According to r²SCAN, Br substituting for O in Ba2LaRuO6 (R-3) (1 in 18) (remark: not the ground state) has a substitution energy E_sub of 2.41 eV.

At the r²SCAN level, iodine incorporated on the bromine sublattice in Rb2SeBr4 (I4/mmm) (on 1 of 16 sublattice sites) shows a calculated largest eigenvalue gap in the neighborhood of the Fermi level of 1.979 eV and a calculated highest occupied to lowest unoccupied eigenvalue gap of 1.979 eV.

According to LDA, Sc6S5 (C2/m) has a calculated energy gap of 0.00 eV.

According to MS0, the (10-10) surface of MgY2S3 (P-3m1) (9.8 Å film) (remark: doubtful: it includes the strain energy of another functional's geometry) has an E_surf of 1.18 J m⁻².

At the GGA-PBEsol level, an InSbTe4(010) slab (C2/m) (film thickness 6.5 Å) (remark: doubtful: the gap is so narrow that the bands may be crossed or inverted) shows a calculated Eg (direct) of 0.138 eV.

At the HSE03 level, a MgSn4Te5(11-20) slab (R-3m) (film thickness 4.4 Å) shows a calculated energy gap of 1.64 eV.

At the LDA level, ordered Cd0.4Zn0.6Se (I-4m2) shows a calculated Eg (direct) of 0.571 eV.

At the LDA level, lead incorporated on the copper sublattice (site 2 of 2) in monoclinic dicopper tin trisulfide (on 1 of 12 sublattice sites) (remark: doubtful: it includes the strain energy of another functional's geometry) shows a substitution energy E_sub of 1.63 eV.

According to rVV10, a 2D form of TaSn3S6Se2 (Pm) (1-layer) has a heat of formation of -0.49 eV/atom.

According to GGA-PBEsol, a neutral rubidium-site vacancy in RbHS (rubidium hydrosulfide) (R3m) (36-atom simulation cell) (remark: doubtful) has a total spin magnetic moment of the cell of 0.288 Bohr magnetons and a maximum site-projected spin moment of 0.009 Bohr magnetons.

According to PET-MAD-S 1.6 (machine-learned potential), the neutral yttrium self-interstitial in SrCa2YPt (P4/mmm) (30-site supercell, all Δμ = 0 relative to the elemental phases) (remark: doubtful: the cell, or its vacuum, may be too small for this result) has a formation enthalpy of -0.99 eV.

According to r²SCAN, TaNb5Al7 (R3m) has an electronic density of states near the Fermi level (within about 0.4 eV) of 0.571 states/eV per atom and an enthalpy of mixing ΔH_mix from the R-3m end members Ta6Al7 and Nb6Al7 of 1.529 meV per atom.

According to r²SCAN, lithium incorporated on the indium sublattice (11-fold site) in Pt2In3 (P-3m1) (on 1 of 18 sublattice sites) has an electronic density of states near the Fermi level (within about 0.4 eV) of 0.242 states/eV per atom.

According to r²SCAN, KZnScCl6 (C2) has an average volume per atom of 27.5 Å³/atom.

At the HSE level, the neutral germanium self-interstitial in Ti4GeC2P (P-6m2) (32-site supercell, all Δμ = 0 relative to the elemental phases) (remark: doubtful: it includes the strain energy of another functional's geometry) shows a formation enthalpy of 2.99 eV.

According to GGA-PBEsol, AsNO (Cc) has an average volume per atom of 15.2 Å³/atom.